HSEsol predicts that GaPdCaSr [Amm2] has a density of states within about 0.2 eV of the Fermi level of 0.473 states/eV per atom and a mean Fermi velocity of 5.945 10⁵ m/s.
HSE12 predicts that the (100) surface of Hf4ZrC2N3 [C2/m] (9.3 Å film) has a density of states within about 0.2 eV of the Fermi level of 0.231 states/eV per atom.
LDA gives the (11-20) facet of CoW [R-3m] (8.0 Å thick) a density of states within about 0.2 eV of the Fermi level of 1.320 states/eV per atom, a spin polarisation near the Fermi level of -7.54 % and a largest spin moment on one atom of 0.707 μB.
r²SCAN predicts that the (010) facet of MoTaN [Cm] (7.3 Å thick) has a density of states within about 0.2 eV of the Fermi level of 0.557 states/eV per atom.